Computed values

Crystal  Space group  Method  per-atom electron population of the occupied Cr(3d) states  EF-referenced center of mass of the occupied Cr 3d partial DOS [eV]  per-atom electron population of the occupied Mn(3d) states  EF-referenced center of mass of the occupied Mn 3d partial DOS [eV]  per-atom electron population of the occupied Rh(4d) states  EF-referenced center of mass of the occupied Rh 4d partial DOS [eV]
Cr1 Ga2 Mn1 Rh4  P4/mmm, no. 123  r2SCAN  4.8  -2.30  5.5  -2.89  8.4  -2.93